Computed values

BaPbMo₂O₆ (Fm3̄m) by r2SCAN -> density of states within about 0.4 eV of the Fermi level 0.402 states/eV per atom, highest zone-centre vibration of the computed cell 622.1 cm⁻¹
HfMoNiSi2 (I-4m2) by GAM (remark: without LO-TO splitting) -> top optical phonon 599 cm-1
MoMnIrGe (Imm2) by PBEsol (remark: doubtful) -> density of states within about 0.4 eV of the Fermi level 0.389 states/eV per atom, spin polarisation near the Fermi level 35.23 %, highest zone-centre vibration of the computed cell 263.2 cm⁻¹, largest spin moment on one atom 2.657 μB
Y2CS (R3m), -2.25% biaxial strain in the (11-20) plane, other dimensions held by PBEsol -> energy relative to the unstrained cell 17.59 meV/atom, mean in-plane stress, positive in tension -6.800 GPa
Mg₂GeTe₄ (I4̄2m) by MACE-MPA-0 (machine-learned potential) -> volume 35.9 Å³/atom
Ca₂OTe (I4̄2d), in the Cd₂OTe lattice by r2SCAN -> lowest optical phonon at the zone centre (negative if imaginary) -51.30 cm⁻¹
Zn₃Al (C2/m) by PBEsol (remark: without LO-TO splitting) -> top optical phonon 284 cm-1
Mg₂PbS₃ (P3̄m1), +2% biaxial strain in (0001), no Poisson relaxation by PET-OMAD-S (machine-learned potential) -> energy relative to the unstrained cell 7.393 meV/atom, mean in-plane stress, positive in tension 2.829 GPa